crystal & space group & functional & hole mass (harmonic mean over directions) [m_e] \\
\hline
cubic Cs2AgBiF6 & Fm-3m & DFT (LDA) & 0.725 \\